formula & space group & functional & remark & heat of formation [eV per atom] & measured \\
\hline
Ge2BiSb3Te8 & #8 & GGA-PBE & doubtful: it includes the strain energy of another functional's geometry & 0.00 & - \\
HfZr2NbO8 & #8 & r2SCAN meta-GGA & - & -3.50 & - \\
ScAuGe & #93 & PET-OMat-S (machine-learned potential) & - & -0.34 & - \\
Ga4TeSe2S & P3m1 & PBE+D3(BJ) & - & -0.51 & - \\
Li2NbOsO6 & #146 & GGA-PBE & - & -1.92 & - \\
Ag2GeO3 & #36 & DFT-LDA & doubtful: it includes the strain energy of another functional's geometry & -0.97 & - \\
ScInN2 & Pm & SCAN & doubtful: it includes the strain energy of another functional's geometry & -1.02 & - \\
FeNiO2F2 & #7 & PBE+U & - & -1.74 & - \\
Sn4SSe7 & P3m1 & optB88-vdW & - & -0.13 & - \\
Sc2InBiO6 & #8 & SevenNet-0 (machine-learned potential) & - & -2.44 & - \\
TaWGe4 & #65 & GGA-PBEsol & - & -0.17 & - \\
Cu2CdSnO4 & #164 & GGA-PBEsol & - & -0.80 & - \\
SrH2 & Fm-3m & PET-OMat-S (machine-learned potential) & - & -0.55 & SrH2 (Pnma): formation enthalpy -180.5 kJ/mol (298 K) \\
WC & #186 & SCAN & doubtful: it includes the strain energy of another functional's geometry & 0.54 & WC (simple hexagonal metal sublattice, P-6m2): formation enthalpy -41 kJ/mol (298 K) \\
Tl2SnGeCl6 & Pm & DFT-LDA & - & -1.06 & - \\
Ge4WZrO8 & P2/m & GGA-PBEsol & - & -1.75 & - \\